{"compound": "phosphosilicate glass with one P to eight Si (modelled as Si32P4O74)", "system": "reaction P-O + NH3 → P-NH2 + H-O of one molecule with one P-O bond, at one 1.58 Å bond picked for a low product, with the attacked P bonded to 4 O, and the leaving O to 1 P and 1 Si at an angle of 147° to the bond, at the transition state", "method": "r²SCAN+rVV10", "remark": "the glass is a bond-switching model; the highest of 2 saddles; the H passes by way of another atom; a higher saddle may lie on the way", "Bader charge on the attacked P atom [e]": 3.69, "Bader charge on the leaving O atom [e]": -1.60, "Bader effective charge of the N atom originating from the molecule [e]": -1.45, "Bader charge on the transferred H atom [e]": 0.57}